crystal  symmetry  case  method  remark  result
a-Al2O3 (7.2 OH/nm²)  -  surface O atom (bonded to 3 Al; accepting an H bond from O; 2.9 Å below the adsorbate-free surface's top heavy atom) beside intact adsorbed SiCl4, coverage 0.90 per nm²  r2SCAN on r2SCAN+rVV10 geometries  one small patch, and a learned potential made the glass; the surface is metastable, as it has a lower form; a bond of the surface opens  Bader charge of O (ground state) -1.64 e; Bader charge of O (with the core hole, counting its charge) -0.94 e
tetragonal La:ZrO2 (space group P42/nmc) with 12.5% La on the cation sublattice, 3.12% compensating vacancies on the O sublattice and sequential dopant filling of adjacent cation layers perpendicular to the polar phase's c axis  -  stress-free, Zr28La4O62 cell  DFT-LDA  the same calculation in r2SCAN+rVV10 missed its lab check; the tetragonal cell is distorted, and is tetragonal only on average  mean static permittivity (at fixed strain) 30.9; lowest principal static permittivity (at fixed strain) 30.0; middle principal static permittivity (at fixed strain) 30.2; highest principal static permittivity (at fixed strain) 32.6
Si  -  zinc interstitial, charge +1, 1 unpaired electron  GGA-PBEsol  -  distance from Zn to Si (the 4 nearest Si) 2.46 Å; stretching force constant between Zn and Si (the 4 nearest Si) 3.9 eV/Å²; distance from Zn to Si (the 5th to 10th nearest Si) 2.75 Å; stretching force constant between Zn and Si (the 5th to 10th nearest Si) 1.4 eV/Å²
alpha-quartz SiO2  P3221  Ag on Si's site, charge 0, spin 1/2, about C2 symmetry, nucleus: Si with 4 O at 1.61 to 1.65 Å, 1.65 Å from the atom with the most spin, mean of 2 alike  DD-PBE0 on HSE06 geometries  HSE06, which gave the structure, may spread the hole too far; the isotropic part lacks core polarization  isotropic ²⁹Si hyperfine coupling a 25.8 MHz; axial ²⁹Si hyperfine coupling b (A∥ = a + 2b) -1.66 MHz
amorphous InGaZnO4  -  Zn atom (bonded to 3 O; to 5 O without the defect; 2.45 Å from the defect) at an O vacancy (charge +2; the missing O was bonded to 1 In and 3 Zn; nearest metals Zn at 2.2 Å, In at 2.2 Å, Zn at 2.4 Å, Zn at 2.5 Å and Zn at 3.3 Å)  r²SCAN  not checked against measurements; a learned potential made the glass; without the cell's charged background, about 0.2 eV higher per unit of positive charge; with the core hole its sign may differ  initial-state Zn 1s binding-energy shift (relative to its element's mean in the defect-free film) 0.79 eV; initial-state Zn 1s binding-energy shift (relative to the same atom without the defect) 0.93 eV
elementary step SiH2CH2CHCH2* + * → SiHCH2CHCH2* + H* on NiSi2(111) with Si termination  -  -  RPBE//rev-vdW-DF2  not checked against measurements  reaction energy (each species adsorbed separately) -0.18 eV
monoclinic HfO2  -  strontium-on-hafnium substitution, in the growth that favours it most, with chemical potentials relative to the elements of -5.72 eV for Sr and -9.21 eV for Hf  r2SCAN with HSE06 band edges  not checked against measurements  formation energy with Fermi level at valence band top (charge +2) 4.36 eV; formation energy with Fermi level at valence band top (charge 0) 4.75 eV; formation energy with Fermi level at valence band top (charge -2) 6.88 eV; formation energy with Fermi level in mid gap 1.19 eV
a-Si3N4 with 4.3 NH2/nm² and 4.3 NH/nm²  -  reaction [C4H8O]* + Mo(PhEt)2 → [C4H8O]Mo(PhEt)* + PhEt (Mo(PhEt)2 = bis(ethylbenzene)molybdenum) at a full inhibitor layer of butanal (bound by butanal → C4H8O*; 0.9 per nm²), 1.16 nm² cell  r2SCAN+rVV10  not checked against measurements; from a constrained structure, not a true saddle; its edge-sharing tetrahedra may be unusually reactive; one patch of a glass that a learned potential made; the slab has a lower form  transition-state energy (relative to the separated reactants) 1.05 eV